clean monoclinic ZrO2(-111) slab, I atom (in I3Ti; bonded to Ti) of reacted TiI4 (split into I3Ti (on O and Zr) and I (on Zr)), adsorbate coverage of 0.75 per nm² by r2SCAN on r2SCAN+rVV10 geometries (remark: other products may be lower) → Bader charge on I in the ground state -0.51 e, final-state partial charge on I from Bader analysis, including the charge of the core hole 0.12 e, number of electrons gained by the adsorbate on core-hole formation from Bader analysis, which overestimates the charge transfer 0.31